Computed values

Ga3Zr4Hf2N3 in P1, triclinic / HSE / calculated band-gap energy 0.0 eV
AlGaNP in Pmc21, orthorhombic / CAM-B3LYP / calculated direct gap E_g,dir 3.954 eV
ScCoSi in P4/nmm / PET-OMat-S (machine-learned potential) / formation energy -0.8 eV atom⁻¹
B2NP in P3m1, trigonal, at 4 GPa / HSE / calculated direct gap E_g,dir 1.929 eV
RhNa2 in Fm-3m, cubic / TASK / magnetic moment per atom 0.3 μ_B/atom
Ba2Li2SbAs in P-6m2, hexagonal / HSE / calculated band-gap energy 1.4 eV
BeLiP in F-43m, cubic / QSGW / calculated direct gap E_g,dir 4.195 eV
Sc2MoB6 in P6/mmm / DFT-LDA / volume per atom 9 Å³ per atom